compound & system & method & remark & E$_{th}$ (thermochemical, 0 K) [eV] \\
\hline
gas-phase dissociative ionization e⁻ + LaCp2Br → LaCp2 + Br⁺ + 2 e⁻ & - & ωB97M-V//ωB97X-D3(BJ) & not checked against measurements & 16.54 \\
gas-phase dissociative ionization e⁻ + Si(OMe)3(dmae) → Si(OMe)3⁺ + dmae + 2 e⁻ & dmae: 2-dimethylaminoethoxo & PBE0-D3(BJ)//ωB97X-D3(BJ) & not checked against measurements & 11.13 \\
the gas-phase dissociative ionization e⁻ + Hf(OMe)4(NMe3) → Hf(OMe)3(NMe3) + OCH3⁺ (rearranged) + 2 e⁻ & - & B2GP-PLYP-D3(BJ)//ωB97X-D3(BJ) & not checked against measurements & 12.42 \\
gas-phase dissociative ionization e⁻ + PtMe2(PMe3) → PtMe(PMe3) + CH3⁺ + 2 e⁻ & - & r2SCAN-D4//ωB97X-D3(BJ) & not checked against measurements & 12.63 \\
the gas-phase dissociative ionization e⁻ + NbF5(PMe3) → NbF4(PMe3) + F⁺ + 2 e⁻ & - & PBE0-D3(BJ)//ωB97X-D3(BJ) & not checked against measurements & 22.68 \\
gas-phase ion-pair formation e⁻ + GaH2(hmds) → GaH2⁺ + hmds⁻ + e⁻ & hmds: bis(trimethylsilyl)amido & ωB97M-V//ωB97X-D3(BJ) & not checked against measurements & 8.46 \\
gas-phase dissociative electron attachment e⁻ + BMe2(CH2Ph) → BMe2 + CH2Ph⁻ & - & r2SCAN-D4//ωB97X-D3(BJ) & not checked against measurements & 2.73 \\
the gas-phase dissociative electron attachment e⁻ + WHCl5 → WCl5⁻ + H & - & CCSD(T)//ωB97X-D3(BJ) & not checked against measurements & -2.10 \\
gas-phase dissociative ionization e⁻ + ZrH(vinyl)3 → ZrH(vinyl)2⁺ + C2H3 + 2 e⁻ & - & PBE0-D3(BJ)//ωB97X-D3(BJ) & not checked against measurements & 9.54 \\
the gas-phase ion-pair formation e⁻ + TaO(OH)(OtBu)2 → TaO(OtBu)2⁺ + OH⁻ + e⁻ & - & ωB97M-V//ωB97X-D3(BJ) & not checked against measurements & 10.75 \\
the gas-phase dissociative ionization e⁻ + V(tBu)Cl3 → VCl3 + tBu⁺ + 2 e⁻ & - & r2SCAN-D4//ωB97X-D3(BJ) & not checked against measurements & 8.51 \\
gas-phase dissociative ionization e⁻ + Ti(vinyl)(NMe2)3 → Ti(vinyl)(NMe2)2⁺ + NMe2 + 2 e⁻ & - & r2SCAN-D4//ωB97X-D3(BJ) & not checked against measurements & 8.95 \\
the gas-phase dissociative ionization e⁻ + ZnCl2(SMe2) → ZnCl(SMe2)⁺ + Cl + 2 e⁻ & - & CCSD(T)//ωB97X-D3(BJ) & not checked against measurements & 10.56 \\
the gas-phase dissociative electron attachment e⁻ + FeCpMe(CO)2 → FeMe(CO)2⁻ + Cp & - & r2SCAN-D4//ωB97X-D3(BJ) & not checked against measurements; the double hybrid and the other functionals disagree & 1.95 \\
neutral loss of CF$_3$ on electron ionization of gaseous Nb(CF$_3$)Cl$_4$ (products: NbCl$_4$⁺ + CF$_3$ + 2 e⁻) & - & ωB97M-V//ωB97X-D3(BJ) & not checked against measurements & 9.33 \\
the gas-phase dissociative ionization e⁻ + Ta(NH2)5 → Ta(NH2)4 + NH2⁺ + 2 e⁻ & - & CCSD(T)//ωB97X-D3(BJ) & not checked against measurements & 14.77 \\